Ni2AuCu8, slab model of the (001) surface, approximately 11 Å thick, indexed in the ordered unit cell, with Pt on the outermost Cu sites by HSE03 -> density of electronic states g(E) within roughly 0.2 eV on either side of the Fermi level 0.276 states/eV per atom
MgScPd4Ga2 (space group R-3m), neutral Sc-on-Pd antisite (next to 4 Ga, 3 Mg and 1 Sc), 32-atom cell by r2SCAN -> mean outward relaxation of the nearest neighbours around the defect 0.137 Å, maximum atomic displacement in the host lattice 0.222 Å
CaCo4P2 (space group P4_2/mnm, tetragonal), neutral Co vacancy (V_Co), 28 atoms per supercell by r2SCAN (remark: doubtful) -> degree of spin polarisation around EF -19.97 %, largest on-site spin moment 1.546 μB
Nb2NiGe2 (space group C2/m), (001) surface, 8.2 Å film by PBEsol -> density of electronic states g(E) within roughly 0.2 eV on either side of the Fermi level 0.560 states/eV per atom
Na4MoN2O2 (space group P-1, triclinic) by PBEsol+DMFT -> largest long-lived d-shell local moment in the paramagnetic state 0.000 μB, largest instantaneous d-electron local moment 1.635 μB
SrMo6S8 (space group R-3), Se substituting for S (3-fold site), 1 in 16 by r2SCAN -> unit-cell parameter a 9.290 Å, cell length c 11.70 Å, mean dopant–neighbour distance over the 3 closest atoms 2.503 Å, atomic volume change ΔΩ/Ω0 0.745 %
Zr4N, (110) film, about 11 Å thick, with Sn for the outermost Zr by HSE06 -> density of electronic states g(E) within roughly 0.2 eV on either side of the Fermi level 0.268 states/eV per atom
Sr2SbSnP (space group P21/m) by PBEsol -> conduction-band effective mass 0.17 mₑ
SrCaMnSe3 (space group Cmcm, orthorhombic), P-on-Se substitution (P_Se) (6-fold site), 1 in every 18 substituted by HSE06 (remark: not the ground state) -> calculated largest gap near EF 1.646 eV, net μ_spin per cell 29 μB, largest on-site spin moment 4.398 μB
NbCo3NiAg (space group R3m, rhombohedral) by AM05 -> net magnetization 0.36 μ_B/atom
CrPd2Au (space group P4/mmm, tetragonal) by PBEsol -> density of electronic states g(E) within roughly 0.4 eV on either side of the Fermi level 0.910 states/eV per atom, degree of spin polarisation around EF 74.57 %, largest on-site spin moment 3.164 μB
RhPt2Ga2(0001) surface (space group P-3m1, trigonal), t_film = 10.4 Å by HSE06 (remark: doubtful: it includes the strain energy of another functional's geometry) -> γ_surf 1.41 J/m²